Simulation summary

HSE06 predicts that a Si atom (bonded to 2 N at 1.64 to 1.74 Å and 2 Si at 2.36 to 2.38 Å; bonded to the added N; 1.2 Å into the Si from the interface) at a regular Si-Si bond with added N (charge 0; spin moment 1 μB; 1.2 Å into the Si from the interface) in a stack of nitrided SiO2 layer on (001)-oriented Si (remark: one small model of the interface) has a Si IAO charge (ground state) of 0.87 e.